Co3MnP2 (Pmn2_1, #31) | GGA-PBE | density ρ 7.40 g/cm³ | E_compound − E_competing phases 32 meV per atom | cohesive energy 4.89 eV per atom | electronic density of states at the Fermi level N(E_F) 0.70 per eV per atom
Mn5Sb2O12 (R-3) | r²SCAN | formation energy per atom -1.86 eV per atom
MgAl2O4 spinel (Fd-3m) | r2SCAN+rVV10 | formation energy per atom -3.31 eV per atom [experiment: formation enthalpy = -2299.9 kJ/mol (298 K)]
BaO6PaTaTi (P4/mmm, #123) | r²SCAN | largest atomic magnetic moment 0.20 Bohr magnetons | magnetic polarization J 0.00 T | energy by which FM order is favored over the best competing order -5 meV per magnetic atom